| Crystal | Space group | Case | Functional | Result |
|---|---|---|---|---|
| HoBr₂F | P6₃/mmc, #194 | - | r2SCAN+rVV10 | crystallographic density Dx 6.15 g/cm3; energy relative to competing phases -8 meV/atom |
| SrCaYRuO6 | Pc | (11-3) surface | r2SCAN meta-GGA | γ_surf 1.31 J m-2 |
| HgCu₂GeSe₂S₂ | C2, #5 | - | HSE06 hybrid DFT | net spin moment 0.00 μB/atom |
| MgBa₃Sb₂O₉ | P6₃/mmc, #194 | - | r2SCANh | net spin moment 0.00 μB/atom |
| Pt₃Ba₂Ge₅ | Ibam, #72 | - | r2SCAN, harmonic | r2SCAN-calculated lowest optical vibrational frequency at Γ (minus sign for imaginary modes) 10 cm-1; max. phonon frequency at q = 0 (r2SCAN, without NAC) 209 cm-1; DFT (r2SCAN) frequency of the lowest-lying period-doubling lattice mode (imaginary taken as negative) -19 cm-1; wavenumber of the largest imaginary mode at the r²SCAN level (written as negative, 0 if absent) -19 cm-1; highest phonon frequency calculated with r2SCAN 209 cm-1 |
| Mg₂K₂Si₂O₇ | P3̄1m, #162 | - | r2SCAN meta-GGA | elastic shear modulus 81 GPa; modulus of elasticity 199 GPa |
| Pd₆CaSb₄ | P6̄m2, #187 | - | r2SCAN, with independent particles | k_film(365 nm) 2.05; thin-film refractive index (n) at λ = 365 nm 2.24 |
| Fe₄GdB | P6/mmm, #191 | - | r2SCAN meta-GGA | volume 13.2 A^3/atom |